DFT results

When FeCrO$_3$ (R$\bar{3}$) is calculated with r²SCAN+U, the NN Fe–O separation is 1.95 Å and the NN Cr–O separation is 1.97 Å.
We ran DFT (r2SCAN) on MgPt5Al2 (I4/mmm) and found that its NN Pt–Al separation is 2.57 Å and its NN Mg–Pt separation is 2.85 Å.
We ran DFT (r2SCAN) on Sr3Pd3Ga (C2/m) and found that its NN Pd–Ga separation is 2.54 Å, its Pd–Pd nearest-neighbor distance is 2.76 Å and its NN Sr–Pd separation is 3.11 Å.
We ran DFT (r2SCAN) on Nb4C2AsS (P-6m2) and found that its NN Nb–C separation is 2.22 Å, its NN Nb–S separation is 2.62 Å and its NN Nb–As separation is 2.68 Å.